First-principles data

At the Boltzmann equation in r2SCAN+rVV10 level, AgPt2Se3 [P-3m1] shows a relative coherence contribution to the lattice thermal conductivity at 300 K (BTE, r2SCAN) of 6.25 %, a max/min LTC anisotropy at 300 K (DFT-r2SCAN + BTE) of 3.22, a κ_lat along the lowest-conductivity axis (T = 300 K, BTE, r²SCAN) of 1.03 W/(m K), a mean relative phonon linewidth at 300 K (BTE, r2SCAN) of 1.25 % and an average lattice thermal conductivity at 300 K (r2SCAN+rVV10) of 2.56 W/(m K). At the r2SCAN+U level, Y3VO6 [Ia-3] (remark: the magnetic order is undecided) shows a magnetic moment per atom of 0.20 Bohr magnetons per atom. According to r²SCAN, the (001) face of Li3YMg4 [P4/mmm] has a surface energy of 0.66 J m-2. According to PBE0, KSmMo2O8 [I-4] (remark: 4f levels left out) has a bandgap calculated with the PBE0 hybrid functional of 5.49 eV. At the r²SCAN level, Ti5Rh6Cu [Immm] shows an incompressibility of 204 GPa. At the HSE level, GaAl7N8 [Cm] shows a calculated band gap including spin-orbit coupling of 5.24 eV, a ρ of 3.66 g cm⁻³ and an energy relative to competing phases of 3 meV atom⁻¹. At the r²SCAN level, the (10-10) face of HfTiZnN [P63mc] shows an electron work function of 3.59 eV. According to r2SCANh, Nd2Pd2O5 [P42/m] (remark: 4f levels left out) has a calculated direct band gap of 2.57 eV.